Calculated properties

compound & space group & method & magnetic moment per atom [μ_B/atom] \\
\hline
Cs2MnAlC6N6 & Fm-3m, cubic & r2SCAN+rVV10 & 0.00 \\
YTe3 & Cmcm, orthorhombic & r²SCAN & 0.00 \\
Be3Al5B4 & P-43m & r²SCAN & 0.00 \\
Ba2SnWO6 & R3 & r²SCAN & 0.00 \\